Computed values

1. cubic AgNb in Pm-3m: DFT-PBEsol DOS within ~0.2 eV of EF 0.887 states/eV per atom, avg. Fermi velocity vF 3.481 10⁵ m/s
2. orthorhombic Ta3Nb in Cmmm, on the lattice of NbW3: DFT-r2SCAN DOS within ~0.2 eV of EF 1.230 states/eV per atom, avg. Fermi velocity vF 5.122 10⁵ m/s